Computed values

M11 run on ordered Ge0.5Si0.5C (space group P-6m2), +0.5% uniaxial deformation along [11-20] finished: calculated smallest direct gap = 6.697 eV
HSE06 run on Ag2LiGaF6 (space group Fm-3m), fixed K2LiGaF6 cell finished: calculated smallest direct gap = 4.639 eV
HSE06 run on ordered CdS0.8Se0.2 (space group R3m) finished: calculated smallest direct gap = 1.688 eV
r2SCAN run on Na3H2At (space group I4/mmm), -1% biaxial strain in the (001) plane finished: calculated smallest direct gap = 4.254 eV